DFT results

Formula & Space group & Case & Theory & Result \\
\hline
In$_2$Au$_2$AgMg$_5$ & P4/mbm & 197Au nuclear gamma resonance (NGR) spectrum & r²SCAN & quadrupolar splitting for Au 0.55 mm/s; main component V$_{zz}$ of the EFG tensor at Au 4.70 ×10²¹ V/m²; asymmetry parameter of the electric field gradient at Au 0.85 \\
Ca3Au2Zn4 & C2/m & 197Au Mössbauer spectrum & r²SCAN & quadrupolar splitting for Au 2.72 mm/s; main component V$_{zz}$ of the EFG tensor at Au 25.7 ×10²¹ V/m²; asymmetry parameter of the electric field gradient at Au 0.04 \\
AuYS$_2$ & Pnma & 197Au nuclear gamma resonance (NGR) spectrum & r²SCAN & quadrupolar splitting for Au -5.32 mm/s; main component V$_{zz}$ of the EFG tensor at Au -50.0 ×10²¹ V/m²; asymmetry parameter of the electric field gradient at Au 0.12 \\
Zn$_4$AuPd & C2/m & 197Au nuclear gamma resonance (NGR) spectrum & r²SCAN & quadrupolar splitting for Au 0.52 mm/s; main component V$_{zz}$ of the EFG tensor at Au 4.38 ×10²¹ V/m²; asymmetry parameter of the electric field gradient at Au 0.84 \\
IrCa$_3$Sr & C2/m & 193Ir nuclear gamma resonance (NGR) spectrum & r²SCAN & quadrupolar splitting for Ir -1.63 mm/s; main component V$_{zz}$ of the EFG tensor at Ir -10.6 ×10²¹ V/m²; asymmetry parameter of the electric field gradient at Ir 0.08 \\
IrRh$_2$Ge$_4$ & C2/m & 193Ir nuclear gamma resonance (NGR) spectrum & r²SCAN & quadrupolar splitting for Ir 3.43 mm/s; main component V$_{zz}$ of the EFG tensor at Ir 21.6 ×10²¹ V/m²; asymmetry parameter of the electric field gradient at Ir 0.43 \\
Al$_3$AuPd$_5$ & P6$_3$/mcm & 197Au nuclear gamma resonance (NGR) spectrum & r²SCAN & quadrupolar splitting for Au -1.57 mm/s; main component V$_{zz}$ of the EFG tensor at Au -14.8 ×10²¹ V/m²; asymmetry parameter of the electric field gradient at Au 0.00 \\
PtIrLa$_4$ & C2/c & 193Ir nuclear gamma resonance (NGR) spectrum & r²SCAN & quadrupolar splitting for Ir -5.44 mm/s; main component V$_{zz}$ of the EFG tensor at Ir -33.2 ×10²¹ V/m²; asymmetry parameter of the electric field gradient at Ir 0.62 \\